Formula  Theory  Result
Cs<sub>2</sub>LiInF<sub>6</sub>:Cr³⁺ under a pressure of 4 GPa  VASP and PySCF (embedded CASSCF)  position of the ²E level 2.441 eV; Stokes shift of the ⁴T_2 state 0.361 eV; emission energy 1.418 eV
Rb2NaScF6:Cr³⁺  VASP and PySCF (embedded CASSCF)  position of the ²E level 2.444 eV; ⁴A_2 → ⁴T_2 absorption energy 1.742 eV; emission energy 1.416 eV
Cr³⁺:K<sub>2</sub>NaGaF<sub>6</sub>  Ours   and PySCF (periodic CASCI)  position of the ²E level 1.959 eV; Stokes shift of the ⁴T_2 state 0.386 eV; emission energy 1.467 eV
Cr³⁺:Rb<sub>2</sub>LiInF<sub>6</sub>  Ours   and PySCF (periodic CASCI)  position of the ²E level 1.943 eV; ⁴A_2 → ⁴T_2 absorption energy 1.813 eV; emission energy 1.340 eV